We ran LC-ωPBE-D3(BJ)/SMD//B3LYP-D4 on the aqueous Si(GeH₃)(OH)₂-GeH₃ + F⁻ reaction (Si–Ge cleavage, SiGe cluster model) (with 2 extra explicit water molecules and 1 M etchant, via an associative route) (remark: this method missed its lab check; ωB97M-V's barriers for Ge and SiGe are far above those from measured etch rates) and found that its Gibbs free energy barrier at 25 °C (largest rise from the reactants or any preceding minimum) is 34.5 kJ mol⁻¹ and its log10 of the pseudo-first-order Eyring rate constant per bond in s⁻¹ at 25 °C and 1 mol/L etchant is 6.7. When the aqueous cleavage of the Si-O bond of Si(CH3)(OH)2-OSi(OH)3 (a cluster model of a low-k organosilicate) by F⁻ with NH4⁺ (3 further explicit waters, etchant at 1 mol/L, its parts already together, associative path) is calculated with LC-ωPBE-D3(BJ)/SMD//B3LYP-D4 (remark: this method missed its lab check), the Gibbs free energy barrier at 25 °C (largest rise from the reactants or any preceding minimum) is 66.2 kJ mol⁻¹ and the log10 of the pseudo-first-order Eyring rate constant per bond in s⁻¹ at 25 °C and 1 mol/L preassociated etchant is 1.2. When the aqueous oxidation of the Si-H bond of SiH(SiH3)2-H (a cluster model of silicon) by H2O2 (no further explicit waters, etchant at 1 mol/L, one-step oxidation) is calculated with ωB97M-V/SMD//B3LYP-D4 (remark: this method missed its lab check), the Gibbs free energy barrier at 25 °C (largest rise from the reactants or any preceding minimum) is 168.5 kJ mol⁻¹, the log10 of the pseudo-first-order Eyring rate constant per bond in s⁻¹ at 25 °C and 1 mol/L etchant is -16.7 and the log_10 of the per-bond second-order Eyring rate constant (M⁻¹ s⁻¹) at 25 °C in the dilute limit is -16.7. When aqueous Cd-Se scission with HCl as the etching species (Cd(OH)(H₂O)₂-SeH cluster for CdSe) (pathway with the new ligand coordinating to the metal first, 3 additional explicit waters, preformed etchant complex at 1 mol/L) is calculated with PBE0-D3(BJ)/SMD//B3LYP-D4 (remark: this method missed its lab check; the metal has fewer neighbors than in many solids, so may react far more easily than its film; the metal may hold too few waters; ωB97M-V's barriers on metals are below measured ones), the Gibbs free energy barrier at 25 °C (largest rise from the reactants or any preceding minimum) is 58.9 kJ mol⁻¹ and the log10 of the pseudo-first-order Eyring rate constant per bond in s⁻¹ at 25 °C and 1 mol/L preassociated etchant is 2.5. When the aqueous oxidation of the Si-Si bond of SiF3-SiH2BH3⁻ (a cluster model of boron-doped silicon) by HO2⁻ (3 additional explicit water molecules, 1 M etchant, stepwise oxidation) is calculated with LC-ωPBE-D3(BJ)/SMD//B3LYP-D4 (remark: this method missed its lab check; continuum solvation is poor at so high a charge), the Gibbs free energy barrier at 25 °C (largest rise from the reactants or any preceding minimum) is 57.1 kJ mol⁻¹ and the log10 of the pseudo-first-order Eyring rate constant per bond in s⁻¹ at 25 °C and 1 mol/L etchant is 2.8. We ran r2SCAN-D4/SMD//B3LYP-D4 on the H₃PO₄-assisted Si-O hydrolysis step in aqueous etching of SiO₂ (modeled by the SiF₃-OSi(OH)F₂ cluster) (with 3 extra explicit water molecules and 1 M etchant, via an associative route) (remark: this method missed its lab check; a lower path may exist) and found that its ΔG‡ at 25 °C (maximum rise in G from the reactants or any prior on- or off-path minimum) is 49.4 kJ mol⁻¹ and its log10 of the pseudo-first-order Eyring rate constant per bond in s⁻¹ at 25 °C and 1 mol/L etchant is 4.1. We ran LC-ωPBE-D3(BJ)/SMD//B3LYP-D4 on the Si(NH₂)₃-NH₂ + HF reaction in water (Si–N bond breaking, silicon nitride cluster model) (6 extra explicit H2O, [etchant] = 1 M, associative alternative to the lowest pathway found) (remark: this method missed its lab check; ωB97M-V's Si-N barriers are far below those from measured etch rates) and found that its Gibbs free energy barrier at 25 °C (largest rise from the reactants or any preceding minimum) is 28.7 kJ mol⁻¹. When aqueous Si-O scission with H₃PO₄ as the etching species (Si(OH)₃-OSiH₃ cluster for SiO₂) (with 1 more explicit water and 1 M etchant, adduct-forming associative path) is calculated with PBE0-D3(BJ)/SMD//B3LYP-D4 (remark: this method missed its lab check), the Gibbs free energy barrier at 25 °C (largest rise from the reactants or any preceding minimum) is 71.1 kJ mol⁻¹ and the log10 of the pseudo-first-order Eyring rate constant per bond in s⁻¹ at 25 °C and 1 mol/L etchant is 0.3. We ran r2SCAN-D4/SMD//B3LYP-D4 on the aqueous reaction of H₂SO₅ with GeH(GeH₃)(OH)-GeH₃ (a model cluster for germanium) that oxidizes the Ge–Ge bond (single-step oxidation, alternative to the lowest path found, 3 added explicit waters, 1 M preassembled etchant) (remark: this method missed its lab check; ωB97M-V's barriers for Ge and SiGe are far above those from measured etch rates) and found that its Gibbs free energy barrier at 25 °C (largest rise from the reactants or any preceding minimum) is 53.0 kJ mol⁻¹. When Si-Ge bond breaking by acid hydrolysis (H₃O⁺, aqueous) in the SiH(OH)₂-GeH₃ cluster model of SiGe (3 extra explicit H2O, [etchant] = 1 M, associative alternative to the lowest pathway found) is calculated with r2SCAN-D4/SMD//B3LYP-D4 (remark: this method missed its lab check; a structure keeps a stray imaginary mode; probably too high, as the hydronium must stay beside the bond; ωB97M-V's barriers for Ge and SiGe are far above those from measured etch rates), the Gibbs free energy barrier at 25 °C (largest rise from the reactants or any preceding minimum) is 123.7 kJ mol⁻¹. We ran ωB97M-V/C-PCM//B3LYP-D4 on aqueous Ta-O scission with H₂SO₄ as the etching species (TaO(OH)₂-OTaO(OH)₂ cluster for Ta₂O₅) (microsolvated by 3 additional waters, etchant at 1 mol L⁻¹ with its components already associated, alternative to the lowest-energy path found, new group first adds to the metal) (remark: this method missed its lab check; the metal has fewer neighbors than in many solids, so may react far more easily than its film; the metal may hold too few waters; ωB97M-V's barriers on metals are below measured ones; forms with a further bridge, which can be much lower, were left out) and found that its Gibbs free energy barrier at 25 °C (largest rise from the reactants or any preceding minimum) is 78.2 kJ mol⁻¹. When the aqueous cleavage of the Ge-O bond of Ge(GeH3)(OH)2-OGeH3 (a cluster model of germanium's native oxide) by H2O2 (keeping its O-O bond) (3 extra explicit H2O, [etchant] = 1 M, associative alternative to the lowest pathway found) is calculated with PBE0-D3(BJ)/SMD//B3LYP-D4 (remark: this method missed its lab check), the Gibbs free energy barrier at 25 °C (largest rise from the reactants or any preceding minimum) is 80.8 kJ mol⁻¹. When the wet chemical oxidation of the Si-Ge bond in SiGe (cluster model Si(OH)₃-Ge(GeH₃)₃) by HO₂⁻ in water (3 additional explicit water molecules, 1 M etchant, stepwise oxidation) is calculated with ωB97M-V/SMD//B3LYP-D4 (remark: this method missed its lab check; a structure keeps a stray imaginary mode; ωB97M-V's barriers for Ge and SiGe are far above those from measured etch rates), the Gibbs free energy barrier at 25 °C (largest rise from the reactants or any preceding minimum) is 34.4 kJ mol⁻¹ and the log10 of the pseudo-first-order Eyring rate constant per bond in s⁻¹ at 25 °C and 1 mol/L etchant is 6.8. We ran PBE0-D3(BJ)/SMD//B3LYP-D4 on the aqueous cleavage of the Ta-O bond of TaO(OH)2-OTaO(OH)2 (a cluster model of Ta2O5) by HO2⁻ (keeping its O-O bond) (3 further explicit waters, etchant at 1 mol/L, a path on which the metal first binds the new group) (remark: this method missed its lab check; the metal has fewer neighbors than in many solids, so may react far more easily than its film; the metal may hold too few waters; ωB97M-V's barriers on metals are below measured ones; forms with a further bridge, which can be much lower, were left out) and found that its Gibbs free energy barrier at 25 °C (largest rise from the reactants or any preceding minimum) is 64.7 kJ mol⁻¹. We ran ωB97M-V/C-PCM//B3LYP-D4 on the oxidative attack of H₂O₂ on the Si–Si bond of SiH(SiH₃)₂–SiH₃ (a cluster representing silicon) in water (1 further explicit water, etchant at 1 mol/L, an alternative to the lowest path found, one-step oxidation) (remark: this method missed its lab check) and found that its Gibbs free energy barrier at 25 °C (largest rise from the reactants or any preceding minimum) is 158.5 kJ mol⁻¹. When the aqueous cleavage of the Sc-O bond of ScCl2(H2O)-OSc(OH)2(H2O) (a cluster model of Sc2O3) by water (3 further explicit waters, in pure water, hydrolysis) is calculated with ωB97M-V/SMD//B3LYP-D4 (remark: this method missed its lab check; the metal has fewer neighbors than in many solids, so may react far more easily than its film; the metal may hold too few waters; ωB97M-V's barriers on metals are below measured ones; forms with a further bridge, which can be much lower, were left out), the Gibbs free energy barrier at 25 °C (largest rise from the reactants or any preceding minimum) is 60.4 kJ mol⁻¹ and the common logarithm of the transition-state theory (TST) rate per bond per second in pure water at 25 °C is 2.2. When the aqueous cleavage of the Sn-O bond of Sn(CH3)2(OH)-OSn(OH)2CH3 (a cluster model of a tin-oxo resist) by acid hydrolysis with H3O⁺ (3 further explicit waters, etchant at 1 mol/L, hydrolysis) is calculated with LC-ωPBE-D3(BJ)/SMD//B3LYP-D4 (remark: this method missed its lab check; rough, as its top isn't a saddle; the metal has fewer neighbors than in many solids, so may react far more easily than its film; the metal may hold too few waters; ωB97M-V's barriers on metals are below measured ones; forms with a further bridge, which can be much lower, were left out), the Gibbs free energy barrier at 25 °C (largest rise from the reactants or any preceding minimum) is 33.0 kJ mol⁻¹ and the log10 of the pseudo-first-order Eyring rate constant per bond in s⁻¹ at 25 °C and 1 mol/L etchant is 7.0. When the Si etch reaction in which HF₂⁻(aq) accompanied by NH₄⁺(aq) cleaves the Si-Si bond of the model cluster SiF₃-SiH₃ (3 additional explicit water molecules, 1 M preassociated etchant, associative pathway) is calculated with PBE0-D3(BJ)/SMD//B3LYP-D4 (remark: this method missed its lab check), the Gibbs free energy barrier at 25 °C (largest rise from the reactants or any preceding minimum) is 66.2 kJ mol⁻¹ and the log10 of the pseudo-first-order Eyring rate constant per bond in s⁻¹ at 25 °C and 1 mol/L preassociated etchant is 1.2. When the aqueous cleavage of the Ti-N bond of Ti(OH)3-NHTi(OH)3 (a cluster model of the oxidised surface of a nitride of Ti) by F⁻ (3 further explicit waters, etchant at 1 mol/L, a path on which the metal first binds the new group) is calculated with r2SCAN-D4/SMD//B3LYP-D4 (remark: this method missed its lab check; the metal has fewer neighbors than in many solids, so may react far more easily than its film; the metal may hold too few waters; ωB97M-V's barriers on metals are below measured ones; forms with a further bridge, which can be much lower, were left out), the Gibbs free energy barrier at 25 °C (largest rise from the reactants or any preceding minimum) is 20.7 kJ mol⁻¹ and the log10 of the pseudo-first-order Eyring rate constant per bond in s⁻¹ at 25 °C and 1 mol/L etchant is 9.2. When the aqueous cleavage of the Si-Si bond of SiH(OSiH3)2-SiH3 (a cluster model of silicon's native oxide) by F⁻ with NH4⁺ (3 further explicit waters, etchant at 1 mol/L, its parts already together, associative path) is calculated with ωB97M-V/SMD//B3LYP-D4 (remark: this method missed its lab check; B3LYP-D4 and ωB97M-V disagree, so the saddle may be misplaced), the Gibbs free energy barrier at 25 °C (largest rise from the reactants or any preceding minimum) is 55.5 kJ mol⁻¹ and the log10 of the pseudo-first-order Eyring rate constant per bond in s⁻¹ at 25 °C and 1 mol/L preassociated etchant is 3.1. When the aqueous cleavage of the Si-O bond of Si(CH₂CH₂CF₃)(OH)₂-OSiH₃ (a cluster model of a low-k film or a silane's monolayer) by water (microsolvated by 3 additional waters, in pure water, associative channel) is calculated with LC-ωPBE-D3(BJ)/SMD//B3LYP-D4 (remark: this method missed its lab check), the Gibbs free energy barrier at 25 °C (largest rise from the reactants or any preceding minimum) is 104.5 kJ mol⁻¹ and the common logarithm of the transition-state theory (TST) rate per bond per second in pure water at 25 °C is -5.5. We ran ωB97M-V/C-PCM//B3LYP-D4 on the hydrolysis of the Si-Si bond in SiH(SiH₃)₂-SiH₃ (a cluster model of silicon) in aqueous solution (direct path (no adduct), 1 extra explicit water, pure water) (remark: this method missed its lab check; a structure keeps a stray imaginary mode) and found that its Gibbs free energy barrier at 25 °C (largest rise from the reactants or any preceding minimum) is 166.1 kJ mol⁻¹ and its common logarithm of the transition-state theory (TST) rate per bond per second in pure water at 25 °C is -16.3. When the aqueous oxidation of the Si-Si bond of Si(OH)3-SiH2BH3⁻ (a cluster model of boron-doped silicon) by peracetic acid (3 additional explicit water molecules, 1 M etchant, stepwise oxidation) is calculated with ωB97M-V/C-PCM//B3LYP-D4 (remark: this method missed its lab check), the Gibbs free energy barrier at 25 °C (largest rise from the reactants or any preceding minimum) is 101.5 kJ mol⁻¹ and the log10 of the pseudo-first-order Eyring rate constant per bond in s⁻¹ at 25 °C and 1 mol/L etchant is -5.0. When the aqueous cleavage of the Ge-O bond of Ge(GeH3)3-OH (a cluster model of germanium) by HF2⁻ (with 3 extra explicit water molecules and 1 M etchant, via an associative route) is calculated with ωB97M-V/C-PCM//B3LYP-D4 (remark: this method missed its lab check), the Gibbs free energy barrier at 25 °C (largest rise from the reactants or any preceding minimum) is 45.6 kJ mol⁻¹ and the log10 of the pseudo-first-order Eyring rate constant per bond in s⁻¹ at 25 °C and 1 mol/L etchant is 4.8. When F⁻-assisted Ge–Si bond oxidation by H₂O₂ in water for the Ge(OH)₃-SiH₃ cluster model of SiGe (stepwise oxidation, alternative to the lowest path found, 3 added explicit waters, 1 M preassembled etchant) is calculated with LC-ωPBE-D3(BJ)/SMD//B3LYP-D4 (remark: this method missed its lab check; ωB97M-V's barriers for Ge and SiGe are far above those from measured etch rates), the Gibbs free energy barrier at 25 °C (largest rise from the reactants or any preceding minimum) is 101.4 kJ mol⁻¹. When the aqueous cleavage of the Si-Ge bond of SiH2(GeH3)-GeH3 (a cluster model of SiGe) by water (1 further explicit water, in pure water, an alternative to the lowest path found, direct path with no adduct) is calculated with LC-ωPBE-D3(BJ)/SMD//B3LYP-D4 (remark: this method missed its lab check; ωB97M-V's barriers for Ge and SiGe are far above those from measured etch rates), the Gibbs free energy barrier at 25 °C (largest rise from the reactants or any preceding minimum) is 164.9 kJ mol⁻¹. When the aqueous cleavage of the Si-O bond of Si(CH3)(OH)2-OSiH3 (a cluster model of a low-k organosilicate) by water (helped by F⁻) (with 3 extra explicit water molecules and 1 M etchant, via an associative route) is calculated with r2SCAN-D4/SMD//B3LYP-D4 (remark: this method missed its lab check), the Gibbs free energy barrier at 25 °C (largest rise from the reactants or any preceding minimum) is 78.3 kJ mol⁻¹ and the log10 of the pseudo-first-order Eyring rate constant per bond in s⁻¹ at 25 °C and 1 mol/L etchant is -0.9. When silicon–fluorine bond scission in Si(OH)₃-F on reaction with OH⁻ under aqueous conditions (6 extra explicit H2O, [etchant] = 1 M, associative alternative to the lowest pathway found) is calculated with ωB97M-V/C-PCM//B3LYP-D4 (remark: this method missed its lab check), the Gibbs free energy barrier at 25 °C (largest rise from the reactants or any preceding minimum) is 65.8 kJ mol⁻¹. When wet-chemical Ge-Si bond oxidation in SiGe (GeH₂(SiH₃)-SiH₃ cluster) by aqueous H₂O₂ containing HCl (3 extra waters included explicitly, relative to the preassociated etchant at 1 M, single-step oxidation path) is calculated with LC-ωPBE-D3(BJ)/SMD//B3LYP-D4 (remark: this method missed its lab check; ωB97M-V's barriers for Ge and SiGe are far above those from measured etch rates), the Gibbs free energy barrier at 25 °C (largest rise from the reactants or any preceding minimum) is 147.9 kJ mol⁻¹ and the log10 of the pseudo-first-order Eyring rate constant per bond in s⁻¹ at 25 °C and 1 mol/L preassociated etchant is -13.1. When the aqueous oxidation of the Ge-Si bond of Ge(SiH3)(OH)2-SiH3 (a cluster model of SiGe) by H2O2 (6 further explicit waters, etchant at 1 mol/L, an alternative to the lowest path found, multistep oxidation) is calculated with ωB97M-V/SMD//B3LYP-D4 (remark: this method missed its lab check; rough, as a constrained structure stands in for a saddle; ωB97M-V's barriers for Ge and SiGe are far above those from measured etch rates), the Gibbs free energy barrier at 25 °C (largest rise from the reactants or any preceding minimum) is 82.3 kJ mol⁻¹. We ran ωB97M-V/C-PCM//B3LYP-D4 on the aqueous cleavage of the Ge-Ge bond of Ge(GeH3)(OH)2-GeH3 (a cluster model of germanium) by water (2 further explicit waters, in pure water, direct path with no adduct) (remark: this method missed its lab check; ωB97M-V's barriers for Ge and SiGe are far above those from measured etch rates) and found that its Gibbs free energy barrier at 25 °C (largest rise from the reactants or any preceding minimum) is 149.4 kJ mol⁻¹ and its common logarithm of the transition-state theory (TST) rate per bond per second in pure water at 25 °C is -13.4. We ran ωB97M-V/SMD//B3LYP-D4 on H2O attack on the Si–Si bond of the silicon model cluster SiH₃–SiH₃ in aqueous solution (microsolvated by 4 additional waters, in pure water, associative channel) (remark: this method missed its lab check) and found that its Gibbs free energy barrier at 25 °C (largest rise from the reactants or any preceding minimum) is 127.1 kJ mol⁻¹ and its common logarithm of the transition-state theory (TST) rate per bond per second in pure water at 25 °C is -9.5.